Compound; Symmetry; Case; Functional; Remark; Result; experimental value
antifluorite K2S; -; +3% uniaxial strain along [111]; r2SCAN meta-GGA; -; theoretical band gap 2.71 eV; -
orthorhombic KCd2InTe2Se2; No. 42; -; GGA-PBEsol; -; energy of formation -0.54 eV/atom; -
hexagonal TiCu2; No. 191; -; GGA-PBEsol; -; volume 12.8 Å³/atom; -
orthorhombic CdMgSe2; No. 26; -; DFT-LDA; -; energy of formation -0.89 eV/atom; -
CsK3Te2; P-4m2; on the lattice of CsK3Se2; B1WC; -; theoretical smallest direct gap 3.250 eV; -
rhombohedral InBAl3N5; No. 160; -; PET-MAD-S 1.6 (machine-learned potential); -; volume 10.5 Å³/atom; -
CsGeO6I; P312; -; HSE06 hybrid DFT; -; theoretical smallest direct gap 4.848 eV; -
monoclinic Y2Au2SO3; No. 6; -; GGA-PBEsol; -; "mean distance from O to its nearest neighbour 2.068 Å; mean distance from S to its nearest neighbour 2.206 Å"; -
trigonal NaIrTe2; No. 164; -; r2SCAN meta-GGA; -; volume 25.2 Å³/atom; -
monoclinic In4N2PSb; No. 8; -; HSE06 hybrid DFT; -; theoretical band gap 0.00 eV; -
Pt5Pd3; R-3m; -; r2SCAN meta-GGA; -; density of states within about 0.2 eV of the Fermi level 1.730 states/eV per atom; -
monoclinic Rb4Pt2S2TeSe; No. 8; -; HSE06 hybrid DFT; doubtful; mean electron mass 0.58 m_e; -
rhombohedral Cs3K2AuSb2; No. 166; +1.2% biaxial strain in the (0001) plane; r2SCAN meta-GGA; -; theoretical smallest direct gap 1.734 eV; -
monoclinic Ag2MgSnS3Se; No. 8; -; PET-OMAD-S+D3(BJ) (machine-learned potential); -; energy of formation -0.53 eV/atom; -
orthorhombic MgPb4Se2S3; No. 44; -; HSE06 hybrid DFT; doubtful: it includes the strain energy of another functional's geometry; energy of mixing from MgPb4S5 and MgPb4Se5 in the Immm structure 6.702 meV/atom; -
BeO; Pm-3n; at 10 GPa; DFT-LDA; -; theoretical band gap 5.59 eV; BeO (P63mc) at ambient pressure: band gap = 10.6 eV
tetragonal MgCdTe2; No. 115; -1.2% biaxial strain in the (001) plane; HSE06 hybrid DFT; -; theoretical band gap 2.31 eV; -
triclinic Rb2InBiBr4Cl2; No. 1; -; PET-MAD-S 1.6 (machine-learned potential); -; energy of formation -1.49 eV/atom; -
orthorhombic WPd2; No. 71; -; r2SCAN meta-GGA; -; volume 14.9 Å³/atom; -
rhombohedral Ga2PSb; No. 160; +2.4% uniaxial strain along [0001]; r2SCAN meta-GGA; -; mean transverse strain -0.418 %; -
hexagonal KTaO2; No. 194; -; DFT-LDA; -; theoretical band gap 1.17 eV; -
tetragonal MnFeAuAl3; No. 139; -; GGA-PBEsol; -; net moment 0.34 μB/atom; -
cubic Mo3P; No. 223; on the lattice of V3P; r2SCAN meta-GGA; -; "mean distance to the nearest neighbour 2.368 Å; mean distance from the Mo site to its 14 nearest neighbours 2.673 Å"; -
hexagonal NaIBr2; No. 194; -; WC; without LO-TO splitting; top optical phonon 211 cm-1; -